{"formula": "methylated amorphous SiO2 with 2.8 Si-CH3/nm² and 1.4 OH/nm² (model of SiOCH)", "case": "reaction O-H* + AlMe2(OiPr) → O-AlMe(OiPr)* + CH4 (AlMe2(OiPr) = isopropoxodimethylaluminium), in-plane cell area 1.45 nm²", "xc": "r²SCAN+rVV10", "remark": "one patch of a glass that a learned potential made; the slab may have a lower form", "H–C separation at the saddle point for the bond that forms [Å]": 1.57, "Al–O separation at the saddle point for the bond that forms [Å]": 1.90, "O–H separation at the saddle point for the bond that breaks [Å]": 1.12, "Al–C separation at the saddle point for the bond that breaks [Å]": 2.09, "lower bound on ν_imag of the transition state [cm^-1]": 804}
{"formula": "antipolar orthorhombic (Pbca) Hf0.5Zr0.5O2 with Be on 9.38% of the cation sites and compensating vacancies on 4.69% of the O sites", "case": "stress-free, one quasi-random Zr15Hf14Be3O61 cell", "xc": "r²SCAN+rVV10", "volume per cation site [Å3]": 33.22}
{"formula": "elementary step CH3OH* → CH2OH* + H* at the Al/Sc-terminated (111) surface of Al3Sc", "xc": "rev-vdW-DF2", "length of the breaking C-H bond in the transition state [Å]": 1.65, "imaginary frequency of the transition state (magnitude, rigid slab) [cm^-1]": 953, "net adsorbate charge at the transition state from Bader analysis [e]": -0.82, "ZPE difference between transition state and initial state [eV]": -0.20}
{"formula": "the fcc Rh(111) / 3 atomic planes of Ta-terminated rock-salt TaN(111) / fcc Rh(111) junction", "case": "listed from the bottom up, matched at 4:3:4 surface cells, strained by up to 0.1%, each crystal's close-packed rows turned from the last one's by 30° then 30°, the two leads twinned", "xc": "r²SCAN + Landauer transport", "remark": "this method missed its lab check on sharp joins of pure metals; an idealized interface; it has moments that may be an artifact", "AR [fΩ m²]": 1.01, "average probability of electron reflection [%]": 69.2, "specific Landauer conductance (per unit area) [×10¹⁵ S/m²]": 0.6822}